Calculated properties

amorphous InGaZnO4 of low density (4.75 g/cm³), O atom (neighbours Ga at 1.84 Å (which has 3 O), In at 2.12 Å (5 O), In at 2.13 Å (6 O); 2.94 Å from the defect) at an O vacancy (charge 0; the missing O was bonded to 2 Ga and 1 Zn; nearest metals Zn at 1.3 Å, Ga at 1.6 Å, Ga at 1.7 Å, Ga at 3.5 Å and In at 3.8 Å), 1 eV broadening, energy scale calibrated to ZnO's measured peak
functional: LAK with a full core hole on r2SCAN geometries
remark: not checked against measurements; a learned potential made the glass
O K-edge XAS peak cross-section (1st of 3 peaks): 0.87 Mb
O K-edge absorption cross section at the 2nd of 3 peaks: 0.86 Mb
O K-edge XANES intensity at the top of peak 3 of 3 (as a cross section): 0.70 Mb